First-principles data

1. HCl adsorbed on clean Si(100)-p(2×2) with tilted dimers, 0.8 molecules nm⁻², surface unit cell of 1.18 nm²: r2SCAN+rVV10 (remark: from a provisional projection) mean ICOHP in the starting surface of the silicon–silicon back bonds that remain intact, surface Si subsequently bonded to 1 added Cl -5.75 eV, mean ICOHP of the intact Si–Si back bonds after modification, for surface Si bonded to 1 added Cl -5.28 eV